DFT results

At the LAK on r²SCAN geometries level, an O atom (bonded to 3 In and 1 Ga; to 2 In and 1 Ga without the defect; 2.59 Å from the defect) at interstitial H (charge -1; as H on metal; nearest metals Zn at 1.8 Å, In at 2.0 Å, Zn at 2.1 Å, Ga at 3.1 Å and Ga at 3.4 Å) in amorphous InGaZnO4 (cooled at 3 K/ps) (remark: such values missed their lab check; a learned potential made the glass; usually not the lowest form at this charge; includes a lasting rearrangement of the glass) shows a C_Q(¹⁷O) of 3.60 MHz.

According to LAK on r²SCAN geometries, an O atom (bonded to 2 Ga and 2 Zn at 1.86 to 2.15 Å) in amorphous GaZnO_x (Ga/Zn = 1/2) (defect-free, melt-quenched sample 2) (remark: such values missed their lab check; a learned potential made the glass) has a C_Q(¹⁷O) of 3.33 MHz.